* theta-Al2O3, (V_{O}–Si_{Al}) defect complex, charge 0, spin 1/2, on the Al site with 4 O at a mean 1.77 Å and the O site with 3 Al at a mean 1.79 Å, about C1 symmetry, nucleus: O with 1 Si at 1.70 Å and 2 Al at 1.88 to 1.94 Å, 4.27 Å from the atom with the most spin: DD-PBE0 on HSE06 geometries (remark: the sign means little, as η is near 1) ¹⁷O NQCC -3.33 MHz